Computed values

Mn₂FeNi (Pmm2, #25)
functional: MACE-MPA-0 (machine-learned potential)
softest optical mode frequency at q = 0 (negative if unstable): 123.4 1/cm

Ga₂SnTe₄ (C2/m, #12)
functional: r2SCAN
formation energy: -0.2 eV per atom

NiCu3Ag2 (P-3m1)
functional: PBEsol
density of states within about 0.2 eV of the Fermi energy: 0.469 states/eV per atom

Rb2InBiIBr5 (P1)
functional: r2SCAN
static dielectric constant: 18

SrScAgSe₃ (Cmcm, #63)
functional: MACE-MPA-0+D3(BJ) (machine-learned potential)
formation energy: -1.5 eV per atom

Ti2AlCu (P4/mmm)
functional: N12
volume: 15 Å3/atom

KAlSnO₄ (I4̄, #82)
functional: HSE06
volume: 18 Å3/atom

LaAu2Si2 (I4/mmm)
functional: MS2
density of states within about 0.2 eV of the Fermi energy: 0.266 states/eV per atom

HfZr₂C₂ (R3̄m, #166)
functional: rVV10
density of states within about 0.2 eV of the Fermi energy: 0.432 states/eV per atom

BaMgAuAg (R3m, #160)
functional: MACE-MPA-0 (machine-learned potential)
formation energy: -0.5 eV per atom

La4Zn3Ga (R-3m)
functional: r2SCAN
formation energy: -0.4 eV per atom

Mg₂Zn₄Se₃S₂Te (P1, #1)
functional: PBEsol
bulk modulus: 59 GPa

In₂Hf₂O₇ (C2/m, #12)
functional: HSE06
formation energy: -2.6 eV per atom

Ba₆Sr₂MgCa₃ (Imm2, #44), +1.5% uniaxial strain along [100], other dimensions held
functional: r2SCAN
softest optical mode frequency at q = 0 (negative if unstable): 21.94 1/cm

Zn₂HfO₄ (C2/m, #12)
functional: LDA
effective mass of electrons: 0.34 mₑ

MnAl (Pm3̄m, #221), -1.6% biaxial strain in the (110) plane
functional: PBEsol
remark: without LO-TO splitting
highest optical phonon frequency at Γ: 380 1/cm